Q: What does hybrid DFT (HSE06) give for monoclinic Sr2PO3F3 (space group Cc, No. 9)?
A: The calculated bandgap energy is 7.05 eV.

Q: What does hybrid DFT (HSE06) give for tetragonal LiPO3 (lithium metaphosphate) (space group I-42d, No. 122)?
A: The calculated bandgap energy is 7.86 eV.

Q: What does DFT (r2SCAN) give for hexagonal Fe6Ge2B (space group P-62m, No. 189)?
A: The calculated bandgap energy is 0.00 eV.

Task: estimate the r2SCANh result for ellisite (Tl3AsS3).
Answer: calculated bandgap energy 1.81 eV